{"compound": "β-Si3N4(0001) with 6.0 NH2/nm² and 6.0 NH/nm²", "system": "band of the antisymmetric N-H stretch of NH2 bonded to Si (one mode per cell) at the reacting site after the step N-H* + HfI4 → N-HfI3* + HI, slab model with a cell area of 1.5 nm²", "method": "PBEsol", "remark": "such values missed their lab check in r2SCAN+rVV10; the product may have lower forms", "ν̃_harm [cm⁻¹]": 3507}
{"compound": "hydroxylated hexagonal La2O3(0001) surface at a coverage of 10.0 OH nm⁻²", "system": "O atom (bonded to H and C, and to La of the surface; accepting 2 H bonds from O, donating an H bond to O) of intact adsorbed iPrOH, θ = 0.83 nm⁻²", "method": "r2SCAN ΔSCF on r2SCAN+rVV10 geometries", "remark": "its lab check passed, but had no case like this; one of several forms of this termination; the surface is metastable, as it has a lower form; a little less sure, as it converged slowly", "O 1s BE (vs. E_vac of the adsorbate-free surface, one-point calibration to experiment) [eV]": 535.82}
{"compound": "ZrN", "space_group": "Fm-3m, no. 225", "system": "tensile loading in the [110] direction, uniaxial stress state", "method": "r²SCAN", "remark": "past the first instability in r2SCAN", "lateral strain ε_lat normal to the plane containing the load axis and [001] at 22.5% longitudinal tensile strain [%]": -5.2, "lateral strain ε_lat normal to the plane containing the load axis and [001] at 25% longitudinal tensile strain [%]": -5.6, "lateral strain ε_lat normal to the plane containing the load axis and [001] at 27.5% longitudinal tensile strain [%]": -6.0, "lateral strain ε_lat normal to the plane containing the load axis and [001] at 30% longitudinal tensile strain [%]": -6.0, "lateral strain ε_lat normal to the plane containing the load axis and [001] at 32.5% longitudinal tensile strain [%]": -5.9, "lateral strain ε_lat normal to the plane containing the load axis and [001] at 35% longitudinal tensile strain [%]": -5.7}
{"compound": "gas-phase dissociative ionization e⁻ + Si(NMe2)2(NEtMe) → Si(NMe2)(NEtMe) + NMe2⁺ (rearranged) + 2 e⁻", "method": "r2SCAN-D4//ωB97X-D3(BJ)", "remark": "not checked against measurements", "thermochemical threshold E_th(0 K) [eV]": 8.00}
{"compound": "a shorted capacitor of polar (Pca21) HfO2 (001) between Ti-ended TiN(111) electrodes", "system": "8 cation planes thick, rock-salt TiN strained to fit the film, abrupt single-domain model, polarization counted from cubic fluorite, with 1 O added for each outermost cation at its top interface, polarized toward the top interface", "method": "r2SCAN+rVV10", "remark": "not checked against measurements", "zero-field out-of-plane polarisation of the structure at the film centre, referenced to the cubic fluorite phase [μC/cm2]": 52.3, "D-field in the middle of the film [μC/cm2]": 51.6, "out-of-plane strain at the film centre with respect to bulk constrained to the same in-plane lattice [%]": -0.1, "mean bulk cation–anion polar displacement along the out-of-plane direction [Å]": 0.29}
{"compound": "Si on Hf's site near the interface of amorphous HfO2 on amorphous In3GaZn2O8", "system": "0.2 Å into the amorphous In3GaZn2O8 from interface 1, at a site bonded to 6 O", "method": "HSE06", "remark": "one site in one model; a metastable level; the glass itself may hold the carrier; involves a charge at which the stack's own anions bond to each other; not converged with the cell's size; this method missed its lab check", "E_t − E_v (+2/+1), a-In3GaZn2O8 [eV]": 1.54, "depth of the (+2/+1) defect level below the conduction band edge of amorphous In3GaZn2O8 [eV]": 0.73, "E_t − E_v (+2/+1), a-HfO2 [eV]": 1.95, "depth of the (+2/+1) defect level below the conduction band edge of amorphous HfO2 [eV]": 3.61}
{"compound": "outward diffusion of O at the Ru(0001) surface", "system": "the most weakly bound atom of an adsorbed layer of 10.5 O atoms/nm² (6 per cell), with the others left on the surface, from its most stable site up to 2.15 Å deep to that on the surface", "method": "BEEF-vdW + harmonic transition-state theory on rescaled rev-vdW-DF2 geometries and vibrations", "remark": "not checked against measurements", "lg(k/s⁻¹) at 200 °C": 0.9, "lg(k/s⁻¹) at 300 °C": 3.1, "lg(k/s⁻¹) at 400 °C": 4.6}
{"compound": "CH3NH2 adsorbate on Al/Cu-terminated θ-phase CuAl2(101)", "method": "rev-vdW-DF2", "ΔE_ZPE,ads [eV]": 0.07, "q_Bader(ads) [e]": -0.09, "adsorption-induced work function change at a coverage of one adsorbate per 1.41 nm² [eV]": -0.70, "harmonic ν_max of the adsorbate [cm⁻¹]": 3330}
{"compound": "monoclinic (P21/c) Hf0.5Zr0.5O2 with Ho on 18.8% of the cation sites and compensating vacancies on 4.69% of the O sites", "system": "stress-free, one quasi-random Hf13Zr13Ho6O61 cell", "method": "LDA", "remark": "not checked against measurements; the polar phase is strongly distorted; a more distorted form of the stress-free polar phase is lower", "total energy difference with respect to the polar Pca2_1 polymorph [meV per formula unit]": -4.9}
{"compound": "an extra Bi atom in amorphous La2O3", "system": "charge +3, Fermi level at mid-gap, mean over cells' lowest sites", "method": "HSE06 on r2SCAN geometries", "remark": "not checked against measurements; a learned potential made the glass; the glass settled further in some cells; this method may prefer other sites", "solution energy relative to a free Bi atom [eV]": -2.08}
{"compound": "ZB GaN containing 25% calcium and 25% germanium (cation basis)", "system": "stress-free, Ga24Ca12Ge12N48 SQS supercell, one configuration", "method": "LDA", "remark": "the same calculation in HSE06 missed its lab check", "calculated bandgap energy (counting any defect levels) [eV]": 0.72}
{"compound": "gaseous SnF4(py)", "system": "name: tetrafluoro(pyridine)tin", "method": "binary-encounter-Bethe (BEB) theory on G0W0 levels//ωB97X-D3(BJ)", "remark": "not checked against measurements", "total ionisation cross section σ_ion for 12 eV electrons [Å²]": 0.0977, "total ionisation cross section σ_ion for 15 eV electrons [Å²]": 1.00, "total ionisation cross section σ_ion for 20 eV electrons [Å²]": 4.56, "total ionisation cross section σ_ion for 30 eV electrons [Å²]": 10.8, "total ionisation cross section σ_ion for 50 eV electrons [Å²]": 17.0, "total ionisation cross section σ_ion for 70 eV electrons [Å²]": 19.1}
{"compound": "cubic diamond (C)", "system": "Be-vacancy complex (Be_C–V_C), overall spin moment 2 μB when the defect charge is -2, 1 μB when it is -3", "method": "HISS", "remark": "an unsure charge correction; such values missed their lab check", "ΔE_rel at q = -2, initial geometry q = -3 [eV]": 0.20, "Huang–Rhys factor S for relaxation in charge state -2 from the geometry of charge state -3": 3.0, "ħΩ (charge -2, -2/-3 configuration coordinate) [meV]": 66, "ΔE_rel at q = -3, initial geometry q = -2 [eV]": 0.19, "Huang–Rhys factor S for relaxation in charge state -3 from the geometry of charge state -2": 3.0, "ħΩ (charge -3, -2/-3 configuration coordinate) [meV]": 62}
{"compound": "amorphous SiO2 with 4.1 OH per nm²", "system": "reaction (O)2Zr(C5H5)(NMe2)* + H2O → (O)2Zr(C5H5)(OH)* + HNMe2 (co-reactant's ligand exchange; following O-H* + ZrCp(NMe2)3 → O-Zr(C5H5)(NMe2)2* + HNMe2 and then O-H* + O-Zr(C5H5)(NMe2)2* → (O)2Zr(C5H5)(NMe2)* + HNMe2; the grafted Zr is bonded to two O of the surface), 1.45 nm² cell", "method": "HSE06-D3(BJ)//r2SCAN+rVV10 with a ωB97M-V cluster correction", "remark": "not checked against measurements; one patch of a glass that a learned potential made; the reference surface relaxed to a lower form", "E_ads before reaction (negative = bound) [eV]": -0.64, "final-state energy with the by-product desorbed, referenced to the isolated reactants [eV]": -0.37, "ΔE_rxn from separated reactants to products still adsorbed on the surface [eV]": -1.11, "volatile by-product desorption energy [eV]": 0.74}
{"compound": "(001)-oriented anatase TiO2 after surface hydroxylation (4.7 × 10¹⁴ terminal OH groups/cm²)", "system": "C atom (bonded to 3 H and C; C-C 1.49 Å) of intact adsorbed acetylacetone (enol), θ = 0.78 nm⁻²", "method": "PBEsol ΔSCF on r2SCAN+rVV10 geometries", "remark": "not checked against measurements; the real surface's full reconstruction is left out", "carbon 1s core-electron binding energy shift (ΔCEBE) relative to the C site bonded to 3 H and one C in gaseous H(acac), 1.50 Å from its non-hydrogen neighbor [eV]": -0.51}
{"compound": "amorphous In-Zn oxide (In:Zn = 1:2)", "system": "O atom (bonded to 1 In and 2 Zn; to 1 In and 3 Zn without the defect; 3.06 Å from the defect) at an O vacancy holding one H (charge -1; as H on metal; the missing O was bonded to 4 Zn; nearest metals Zn at 1.7 Å, Zn at 1.7 Å, Zn at 1.9 Å, Zn at 2.3 Å and Zn at 3.2 Å)", "method": "HSE06 on r2SCAN geometries", "remark": "such values missed their lab check; a learned potential made the glass; it may ionize in a larger cell; metals trap two of the electrons, and in HSE06 such forms are almost never as stable as charge +1", "¹⁷O NMR quadrupolar coupling parameter C_Q [MHz]": 4.02}